When the Σ13 (431)[-111] symmetric tilt grain boundary in diamond-cubic C is calculated with PBEsol (remark: from thin grains and few k-points, so it can be tenths of an eV off; the cell has a built-in field), the highest occupied level relative to the bulk valence band maximum is -0.14 eV and the energy of the lowest empty state relative to the bulk conduction-band edge is -0.15 eV.